With r²SCAN + SOC, we obtain for conduction-band electrons in trigonal CsK2Sc(PO4)2 (P-3m1) a max. power factor/τ (T = 300 K) of 5.1 ×10¹⁰ W/(m K² s), a max. power factor/τ (T = 600 K) of 17 ×10¹⁰ W/(m K² s) and a max. power factor/τ (T = 900 K) of 27 ×10¹⁰ W/(m K² s).

Calculations on holes in K2ZnH4 (Pnma) with HSE06 + SOC yield a max. power factor/τ (T = 300 K) of 9.1 ×10¹⁰ W/(m K² s), a max. power factor/τ (T = 600 K) of 15 ×10¹⁰ W/(m K² s) and a max. power factor/τ (T = 900 K) of 17 ×10¹⁰ W/(m K² s).